DFT results

* an O vacancy with 2 La in place of 2 Hf beside it near the interface of amorphous HfO2 on amorphous In3GaZn2O8, 0.1 Å into the amorphous HfO2 from interface 1: HSE06 (remark: one site in one model; a metastable level; involves a charge at which the stack's own anions bond to each other; this method missed its lab check) defect level (+2/+1) above E$_V$ of a-In$_3$GaZn$_2$O$_8$ 1.33 eV
* C on O's site with added H near the interface of amorphous Al2O3 on amorphous In3GaZn2O8, 2.3 Å into the amorphous In3GaZn2O8 from interface 1: TASK (remark: one site in one model; the glass itself may hold the carrier; the passivant doesn't stay bonded at the defect; includes a wider rearrangement of the stack; an unsure charge correction; the same calculation in HSE06 missed its lab check) defect level (+5/-1) above E$_V$ of a-In$_3$GaZn$_2$O$_8$ 1.79 eV